Computed values

When Ge1 Hf1 O4 [I4₁/amd] is calculated with r²SCAN, the D_calc is 7.52 g/cm3, the energy relative to competing phases is 24 meV per atom and the cohesive energy is 6.40 eV per atom.

When Ce1 N1 [Fm-3m] is calculated with r²SCAN, the D_calc is 7.81 g/cm3, the energy relative to competing phases is -163 meV per atom, the cohesive energy is 6.08 eV per atom and the total DOS at the Fermi energy is 0.88 per eV per atom. Experiment gives it a density of 7.89 g/cm³ and a cohesive energy of 6.35 eV per atom (six-coordinate structure).

We ran r2SCAN+rVV10 on Ga1 In2 S1 [R-3m] and found that its D_calc is 6.18 g/cm3, its cohesive energy is 3.12 eV per atom and its total DOS at the Fermi energy is 0.322 per eV per atom.

We ran r²SCAN on O6 Ru2 Sr1 [P-31m] and found that its D_calc is 5.18 g/cm3 and its cohesive energy is 5.14 eV per atom.

We ran r2SCAN+rVV10 on Mn1 S4 Zn3 [I-42m] and found that its D_calc is 3.96 g/cm3, its energy relative to competing phases is 16 meV per atom and its cohesive energy is 3.59 eV per atom.

We ran r2SCAN+rVV10 on Ir1 S1 Sb1 [Pca2₁] and found that its D_calc is 10.36 g/cm3, its energy relative to competing phases is -117 meV per atom and its cohesive energy is 5.09 eV per atom. In experiments on Ir1 S1 Sb1 (pyrite type, P213), the density is 10.45 g/cm³ (298 K, ordered, X-ray density).

We ran r²SCAN on MnFe2Ga3 [P4/mmm] and found that its D_calc is 7.85 g/cm3, its energy relative to competing phases is 31 meV per atom, its cohesive energy is 3.64 eV per atom and its total DOS at the Fermi energy is 0.41 per eV per atom.

When zinc-blende CoO is calculated with r²SCAN, the D_calc is 5.44 g/cm3, the energy relative to competing phases is 65 meV per atom and the cohesive energy is 4.88 eV per atom. Experiment gives CoO (Fm-3m) a cohesive energy of 911.8 kJ/mol, or 4.725 eV per atom (298.15 K, atomisation enthalpy at 298 K). Experiment gives CoO (rock salt, Fm-3m) a density of 6.438 g/cm³ (299 K, X-ray density).

We ran r²SCAN on Au8 Cd1 [I4/mmm] and found that its D_calc is 17.56 g/cm3, its energy relative to competing phases is -1 meV per atom, its cohesive energy is 3.23 eV per atom and its total DOS at the Fermi energy is 0.30 per eV per atom.

When ZrB [R-3m] is calculated with r²SCAN, the D_calc is 6.09 g/cm3, the energy relative to competing phases is 35 meV per atom, the cohesive energy is 6.70 eV per atom and the total DOS at the Fermi energy is 0.30 per eV per atom. When ZrB (NaCl type, Fm-3m) is measured, the density is 6.7 g/cm³ (X-ray).

We ran r²SCAN on Rb2VF6 [I4/mmm] and found that its D_calc is 3.60 g/cm3, its energy relative to competing phases is 11 meV per atom and its cohesive energy is 4.48 eV per atom.

When Hf1 K2 O6 Te1 [R3] (spin-unpolarized) is calculated with r²SCAN, the D_calc is 5.09 g/cm3 and the cohesive energy is 4.97 eV per atom.

When Hg1 S2 Sm4 [Cmcm] is calculated with r2SCAN+rVV10, the D_calc is 7.82 g/cm3, the energy relative to competing phases is 8 meV per atom and the total DOS at the Fermi energy is 0.59 per eV per atom.

When Fe13Ge2 [P-1] is calculated with PBEsol, the D_calc is 8.63 g/cm3, the energy relative to competing phases is 29 meV per atom and the total DOS at the Fermi energy is 0.78 per eV per atom.

When BaGaSi5O2N7 [P1] is calculated with r²SCAN, the D_calc is 4.00 g/cm3, the energy relative to competing phases is 16 meV per atom and the cohesive energy is 5.84 eV per atom.

We ran PBEsol on YCo4B [P6/mmm] and found that its D_calc is 7.84 g/cm3, its energy relative to competing phases is 18 meV per atom and its total DOS at the Fermi energy is 1.28 per eV per atom.